First-principles data

Task: estimate the PET-OMat-S (machine-learned potential) result for rhombohedral AlCuAg2Sc4 (R-3m).
Answer: cell volume per atom 19.4 Å^3/atom

Task: estimate the GGA-PBEsol result for tetragonal SnIn3 (I4/mmm).
Answer: cell volume per atom 25.8 Å^3/atom

Q: What does GGA-PBEsol give for tetragonal Zr2MgAs2 (P4/mbm)?
A: The cell volume per atom is 18.9 Å^3/atom.

Q: What does GGA-PBEsol give for trigonal Co9Fe2InN3 (P-3m1)?
A: The cell volume per atom is 10.3 Å^3/atom.